First-principles data

rupture by HF in an aqueous medium of the silicon-silicon bond in the Si(GeH$_3$)$_2$(OH)-SiH$_3$ cluster used to model SiGe, plus 3 explicit H2O, etchant conc. 1 M, proceeding associatively on a path other than the lowest found by PBE0-D3(BJ)/SMD//B3LYP-D4 (remark: this method missed its lab check) => ΔG‡ at 25 °C (maximum rise in G from the reactants or any prior minimum) 98.7 kJ/mol
H$_2$O$_2$-mediated Hf–O bond scission in the HfO$_2$ model cluster Hf(OH)$_3$-OHf(OH)$_3$ in water without cleavage of the etchant's O–O bond, pathway other than the lowest located, new ligand first coordinates at the metal center, 3 additional waters treated explicitly, 1 molar etchant by ωB97M-V/C-PCM//B3LYP-D4 (remark: this method missed its lab check; the metal has fewer neighbors than in many solids, so may react far more easily than its film; the metal may hold too few waters; ωB97M-V's barriers on metals are below measured ones; forms with a further bridge, which can be much lower, were left out) => ΔG‡ at 25 °C (maximum rise in G from the reactants or any prior minimum) 83.6 kJ/mol
hydrolysis of the In–As bond in the InAs cluster model In(OH)$_2$(H$_2$O)-AsH$_2$ by H2O in aqueous solution, hydrolysis in pure water, 3 additional explicit water molecules by PBE0-D3(BJ)/SMD//B3LYP-D4 (remark: this method missed its lab check; the metal has fewer neighbors than in many solids, so may react far more easily than its film; the metal may hold too few waters; ωB97M-V's barriers on metals are below measured ones) => ΔG‡ at 25 °C (maximum rise in G from the reactants or any prior minimum) 88.0 kJ/mol, log₁₀(k$_{TST}$/s⁻¹) per bond (pure H₂O, 25 °C) -2.6
Si–N bond-breaking reaction between OH⁻ and a cluster mimicking silicon nitride (Si(NH$_2$)$_2$F-NHSiH$_3$) under aqueous conditions, plus 2 explicit H2O, etchant conc. 1 M, proceeding associatively on a path other than the lowest found by LC-ωPBE-D3(BJ)/SMD//B3LYP-D4 (remark: this method missed its lab check; ωB97M-V's Si-N barriers are far below those from measured etch rates) => ΔG‡ at 25 °C (maximum rise in G from the reactants or any prior minimum) 57.3 kJ/mol
Si–C cleavage reaction of Si(OH)$_2$F-CH$_2$SiH$_3$ (a cluster modeling SiC or SiCO) with HF in water, with 3 extra explicit solvent waters and 1 molar etchant, a second alternative (associative) to the lowest-lying pathway found by DLPNO-CCSD(T)/CBS//B3LYP-D4 plus ωB97M-V/SMD solvation (remark: this method missed its lab check) => ΔG‡ at 25 °C (maximum rise in G from the reactants or any prior minimum) 163.6 kJ/mol
HCl-induced splitting of Si(OH)$_2$F-OSi(OH)$_3$ (SiO$_2$ model cluster) at its Si–O bond under aqueous conditions, 3 additional explicit water molecules, 1 M preassociated etchant, alternative associative pathway, not the lowest path found by PBE0-D3(BJ)/SMD//B3LYP-D4 (remark: this method missed its lab check) => ΔG‡ at 25 °C (maximum rise in G from the reactants or any prior minimum) 96.6 kJ/mol
Si-Si bond oxidation in an aqueous medium with HO$_2$⁻ as the oxidant (silicon represented by a Si(OH)$_3$-SiH$_2$OH cluster), 3 extra explicit H2O, [etchant] = 1 M, multistep oxidation pathway by ωB97M-V/SMD//B3LYP-D4 (remark: this method missed its lab check; rough, as its top isn't a saddle) => ΔG‡ at 25 °C (maximum rise in G from the reactants or any prior minimum) 27.1 kJ/mol, decadic logarithm of the Eyring–Polanyi rate per bond in s⁻¹ at 25 °C with etchant at 1 mol dm⁻³ 8.0
Si-H bond oxidation by aqueous HO$_2$⁻ (SiGe cluster model SiH(GeH$_3$)$_2$-H), 3 extra explicit H2O, [etchant] = 1 M, multistep oxidation pathway by ωB97M-V/C-PCM//B3LYP-D4 (remark: this method missed its lab check) => ΔG‡ at 25 °C (maximum rise in G from the reactants or any prior minimum) 78.8 kJ/mol, decadic logarithm of the Eyring–Polanyi rate per bond in s⁻¹ at 25 °C with etchant at 1 mol dm⁻³ -1.0
aqueous cleavage of the Ge-O bond of Ge(OH)3-OH by H2O2 (keeping its O-O bond), 3 extra explicit H2O, [etchant] = 1 M, associative pathway by PBE0-D3(BJ)/SMD//B3LYP-D4 (remark: this method missed its lab check) => ΔG‡ at 25 °C (maximum rise in G from the reactants or any prior minimum) 62.6 kJ/mol, decadic logarithm of the Eyring–Polanyi rate per bond in s⁻¹ at 25 °C with etchant at 1 mol dm⁻³ 1.8
Si–O bond cleavage in Si(OH)$_3$-OB(OH)$_2$ (a borosilicate glass cluster model) by H$_3$PO$_4$ in aqueous solution, 3 extra explicit H2O, [etchant] = 1 M, associative pathway by r2SCAN-D4/SMD//B3LYP-D4 (remark: this method missed its lab check) => ΔG‡ at 25 °C (maximum rise in G from the reactants or any prior minimum) 53.7 kJ/mol, decadic logarithm of the Eyring–Polanyi rate per bond in s⁻¹ at 25 °C with etchant at 1 mol dm⁻³ 3.4
the aqueous cleavage of the Hf-N bond of Hf(OH)3-NHHf(OH)3 (a cluster model of the oxidised surface of a nitride of Hf) by acid hydrolysis with H3O⁺, 3 further explicit waters, etchant at 1 mol/L, hydrolysis by ωB97M-V/SMD//B3LYP-D4 (remark: this method missed its lab check; rough, as its top isn't a saddle; the metal has fewer neighbors than in many solids, so may react far more easily than its film; the metal may hold too few waters; ωB97M-V's barriers on metals are below measured ones; forms with a further bridge, which can be much lower, were left out) => ΔG‡ at 25 °C (maximum rise in G from the reactants or any prior minimum) 60.8 kJ/mol, decadic logarithm of the Eyring–Polanyi rate per bond in s⁻¹ at 25 °C with etchant at 1 mol dm⁻³ 2.1
Si-N hydrolysis reaction, assisted by H$_2$PO$_4$⁻, in aqueous etching of silicon nitride (modeled as a Si(NHSiH$_3$)$_2$F-NHSiH$_3$ cluster), 3 extra explicit H2O, [etchant] = 1 M, associative pathway by ωB97M-V/C-PCM//B3LYP-D4 (remark: this method missed its lab check; ωB97M-V's Si-N barriers are far below those from measured etch rates) => ΔG‡ at 25 °C (maximum rise in G from the reactants or any prior minimum) 52.8 kJ/mol, decadic logarithm of the Eyring–Polanyi rate per bond in s⁻¹ at 25 °C with etchant at 1 mol dm⁻³ 3.5
Si–N bond-breaking reaction between HF$_2$⁻ and a cluster mimicking silicon nitride (SiF$_3$-NH$_2$) under aqueous conditions, with 3 extra explicit solvent waters and 1 molar etchant, a second alternative (associative) to the lowest-lying pathway found by LC-ωPBE-D3(BJ)/SMD//B3LYP-D4 (remark: this method missed its lab check; rough, as a constrained structure stands in for a saddle; ωB97M-V's Si-N barriers are far below those from measured etch rates) => ΔG‡ at 25 °C (maximum rise in G from the reactants or any prior minimum) 65.8 kJ/mol
the aqueous cleavage of the Hf-O bond of Hf(OH)3-OHf(OH)3 (a cluster model of HfO2) by F⁻, no further explicit waters, etchant at 1 mol/L, a path on which the metal first binds the new group by ωB97M-V/C-PCM//B3LYP-D4 (remark: this method missed its lab check; the metal has fewer neighbors than in many solids, so may react far more easily than its film; the metal may hold too few waters; with so few waters the separated reactants lie too high, so the etchant seems too reactive; ωB97M-V's barriers on metals are below measured ones; forms with a further bridge, which can be much lower, were left out) => ΔG‡ at 25 °C (maximum rise in G from the reactants or any prior minimum) 135.0 kJ/mol, decadic logarithm of the Eyring–Polanyi rate per bond in s⁻¹ at 25 °C with etchant at 1 mol dm⁻³ -10.9
aqueous cleavage of the Si-N bond of Si(OH)3-NHSiH3 (a cluster model of silicon nitride) by water (helped by acetic acid), 3 extra explicit H2O, [etchant] = 1 M, associative pathway by ωB97M-V/C-PCM//B3LYP-D4 (remark: this method missed its lab check; ωB97M-V's Si-N barriers are far below those from measured etch rates) => ΔG‡ at 25 °C (maximum rise in G from the reactants or any prior minimum) 51.7 kJ/mol, decadic logarithm of the Eyring–Polanyi rate per bond in s⁻¹ at 25 °C with etchant at 1 mol dm⁻³ 3.7
aqueous cleavage of the Si-O bond of SiF3-OSO2OH (a cluster model of SiO2 in sulfuric acid) by water, associative route in pure H₂O, 3 explicit waters in addition to the reactants by LC-ωPBE-D3(BJ)/SMD//B3LYP-D4 (remark: this method missed its lab check) => ΔG‡ at 25 °C (maximum rise in G from the reactants or any prior minimum) 19.4 kJ/mol, log₁₀(k$_{TST}$/s⁻¹) per bond (pure H₂O, 25 °C) 9.4
Si–O bond scission by OH⁻(aq) in the As-doped oxide cluster model SiF$_3$-OAs(OH)$_2$, plus 3 explicit H2O, etchant conc. 1 M, proceeding associatively on a path other than the lowest found by ωB97M-V/C-PCM//B3LYP-D4 (remark: this method missed its lab check) => ΔG‡ at 25 °C (maximum rise in G from the reactants or any prior minimum) 76.2 kJ/mol
the aqueous cleavage of the As-O bond of As(OH)2-OAs(OH)2 (a cluster model of the native oxide of a III-V compound of As) by F⁻, 3 further explicit waters, etchant at 1 mol/L, associative path by PBE0-D3(BJ)/SMD//B3LYP-D4 (remark: this method missed its lab check) => ΔG‡ at 25 °C (maximum rise in G from the reactants or any prior minimum) 62.0 kJ/mol, decadic logarithm of the Eyring–Polanyi rate per bond in s⁻¹ at 25 °C with etchant at 1 mol dm⁻³ 1.9
breaking of the Ge-Si bond in a cluster model of SiGe, Ge(SiH$_3$)(OH)$_2$-SiH$_3$, on reaction with F⁻ in the aqueous phase, with 6 extra water molecules treated explicitly, 1 mol L⁻¹ etchant, direct pathway involving no adduct by ωB97M-V/C-PCM//B3LYP-D4 (remark: this method missed its lab check; ωB97M-V's barriers for Ge and SiGe are far above those from measured etch rates) => ΔG‡ at 25 °C (maximum rise in G from the reactants or any prior minimum) 117.0 kJ/mol, decadic logarithm of the Eyring–Polanyi rate per bond in s⁻¹ at 25 °C with etchant at 1 mol dm⁻³ -7.7
wet-etch step in which aqueous OH⁻ breaks the Si-Ge bond of the SiGe cluster model SiH(OH)$_2$-GeH$_3$, 3 extra explicit H2O, [etchant] = 1 M, associative pathway by DLPNO-CCSD(T)/CBS//B3LYP-D4 plus ωB97M-V/SMD solvation (remark: this method missed its lab check; ωB97M-V's barriers for Ge and SiGe are far above those from measured etch rates) => ΔG‡ at 25 °C (maximum rise in G from the reactants or any prior minimum) 49.4 kJ/mol, decadic logarithm of the Eyring–Polanyi rate per bond in s⁻¹ at 25 °C with etchant at 1 mol dm⁻³ 4.1
cleavage of the Si–Si bond in the Si cluster model Si(OH)$_2$F-SiH$_3$ by HF in water, 3 extra explicit H2O, [etchant] = 1 M, associative pathway by ωB97M-V/SMD//B3LYP-D4 (remark: this method missed its lab check) => ΔG‡ at 25 °C (maximum rise in G from the reactants or any prior minimum) 81.6 kJ/mol, decadic logarithm of the Eyring–Polanyi rate per bond in s⁻¹ at 25 °C with etchant at 1 mol dm⁻³ -1.5, per-bond log_10(k$_{TST}$/L mol⁻¹ s⁻¹) at 25 °C in the dilute limit -1.5
the aqueous cleavage of the Si-O bond of Si(OH)3-OGa(OH)2(H2O) (a cluster model of a silicate of Ga) by water, 3 further explicit waters, in pure water, an alternative to the lowest path found, associative path by LC-ωPBE-D3(BJ)/SMD//B3LYP-D4 (remark: this method missed its lab check; the metal has fewer neighbors than in many solids, so may react far more easily than its film; the metal may hold too few waters; forms with a further bridge, which can be much lower, were left out) => ΔG‡ at 25 °C (maximum rise in G from the reactants or any prior minimum) 73.8 kJ/mol
the aqueous cleavage of the B-O bond of [B(OH)F2-OSiH3]⁻ (a cluster model of borosilicate glass) by acid hydrolysis with H3O⁺, 3 further explicit waters, etchant at 1 mol/L, dissociative path by r2SCAN-D4/SMD//B3LYP-D4 (remark: this method missed its lab check; rough, as its top isn't a saddle) => ΔG‡ at 25 °C (maximum rise in G from the reactants or any prior minimum) 51.7 kJ/mol, decadic logarithm of the Eyring–Polanyi rate per bond in s⁻¹ at 25 °C with etchant at 1 mol dm⁻³ 3.7
the aqueous cleavage of the Si-O bond of Si(OH)3-OSiH3 (a cluster model of SiO2) by NH2OH (by its O), 3 further explicit waters, etchant at 1 mol/L, an alternative to the lowest path found, associative path by ωB97M-V/C-PCM//B3LYP-D4 (remark: this method missed its lab check) => ΔG‡ at 25 °C (maximum rise in G from the reactants or any prior minimum) 91.3 kJ/mol
acidic Si–N hydrolysis (cluster: Si(CH$_3$)$_3$-NHSiH$_3$, model for: SiCN, etchant: aq. H$_3$O⁺), 3 extra explicit H2O, [etchant] = 1 M, associative pathway by r2SCAN-D4/SMD//B3LYP-D4 (remark: this method missed its lab check; ωB97M-V's Si-N barriers are far below those from measured etch rates) => ΔG‡ at 25 °C (maximum rise in G from the reactants or any prior minimum) 40.4 kJ/mol, decadic logarithm of the Eyring–Polanyi rate per bond in s⁻¹ at 25 °C with etchant at 1 mol dm⁻³ 5.7
the aqueous oxidation of the Si-P bond of SiH2(OH)-PH2 (a cluster model of phosphorus-doped silicon) by HO2⁻, 3 further explicit waters, etchant at 1 mol/L, multistep oxidation by ωB97M-V/C-PCM//B3LYP-D4 (remark: this method missed its lab check) => ΔG‡ at 25 °C (maximum rise in G from the reactants or any prior minimum) 44.7 kJ/mol, decadic logarithm of the Eyring–Polanyi rate per bond in s⁻¹ at 25 °C with etchant at 1 mol dm⁻³ 5.0
Ga-O cleavage by aqueous HO$_2$⁻ (O-O bond preserved) in a Ga(OH)$_2$(H$_2$O)-OGa(OH)$_2$(H$_2$O) cluster representing Ga$_2$O$_3$, explicit solvation by 3 further H2O, 1 mol dm⁻³ etchant, mechanism in which the metal first coordinates the new ligand by ωB97M-V/SMD//B3LYP-D4 (remark: this method missed its lab check; the metal has fewer neighbors than in many solids, so may react far more easily than its film; the metal may hold too few waters; ωB97M-V's barriers on metals are below measured ones; forms with a further bridge, which can be much lower, were left out) => ΔG‡ at 25 °C (maximum rise in G from the reactants or any prior minimum) 42.2 kJ/mol, decadic logarithm of the Eyring–Polanyi rate per bond in s⁻¹ at 25 °C with etchant at 1 mol dm⁻³ 5.4
GeH$_2$(OH)-SiH$_3$ + HO$_2$⁻ reaction in aqueous solution (Ge–Si bond oxidation, SiGe cluster model), 3 extra explicit H2O, [etchant] = 1 M, multistep oxidation pathway by DLPNO-CCSD(T)/CBS//B3LYP-D4 plus ωB97M-V/SMD solvation (remark: this method missed its lab check; ωB97M-V's barriers for Ge and SiGe are far above those from measured etch rates) => ΔG‡ at 25 °C (maximum rise in G from the reactants or any prior minimum) 36.3 kJ/mol, decadic logarithm of the Eyring–Polanyi rate per bond in s⁻¹ at 25 °C with etchant at 1 mol dm⁻³ 6.4
the aqueous cleavage of the B-N bond of B(OH)2-NHSiH3 (a cluster model of SiBN) by water, 3 further explicit waters, in pure water, associative path by PBE0-D3(BJ)/SMD//B3LYP-D4 (remark: this method missed its lab check) => ΔG‡ at 25 °C (maximum rise in G from the reactants or any prior minimum) 72.0 kJ/mol, log₁₀(k$_{TST}$/s⁻¹) per bond (pure H₂O, 25 °C) 0.2
peracetic acid oxidation of the Ge–Ge bond of the Ge model cluster GeF$_3$–GeH$_3$ in water, 3 extra explicit H2O, [etchant] = 1 M, multistep oxidation pathway by LC-ωPBE-D3(BJ)/SMD//B3LYP-D4 (remark: this method missed its lab check; B3LYP-D4 and ωB97M-V disagree, so the saddle may be misplaced; ωB97M-V's barriers for Ge and SiGe are far above those from measured etch rates) => ΔG‡ at 25 °C (maximum rise in G from the reactants or any prior minimum) 113.9 kJ/mol, decadic logarithm of the Eyring–Polanyi rate per bond in s⁻¹ at 25 °C with etchant at 1 mol dm⁻³ -7.2
the aqueous cleavage of the Ge-H bond of GeH(SiH3)F-H (a cluster model of SiGe) by water, 3 further explicit waters, in pure water, associative path by DLPNO-CCSD(T)/CBS//B3LYP-D4 plus ωB97M-V/SMD solvation (remark: this method missed its lab check; ωB97M-V's barriers for Ge and SiGe are far above those from measured etch rates) => ΔG‡ at 25 °C (maximum rise in G from the reactants or any prior minimum) 156.0 kJ/mol, log₁₀(k$_{TST}$/s⁻¹) per bond (pure H₂O, 25 °C) -14.5
the aqueous cleavage of the Si-N bond of Si(NH2)3-NHBH2 (a cluster model of SiBN) by HF2⁻, 3 further explicit waters, etchant at 1 mol/L, an alternative to the lowest path found, associative path by ωB97M-V/C-PCM//B3LYP-D4 (remark: this method missed its lab check; ωB97M-V's Si-N barriers are far below those from measured etch rates) => ΔG‡ at 25 °C (maximum rise in G from the reactants or any prior minimum) 98.4 kJ/mol